When Pd diffusion along the fcc Cu Σ3[1-10](111) STGB is calculated with r²SCAN (remark: this method missed its lab check), the energy of the substitutional Pd above the most stable state of Pd there is 0.00 eV and the energy of the pair of substitutional Pd and a vacancy on Cu sites above the most stable state of Pd there is 1.12 eV.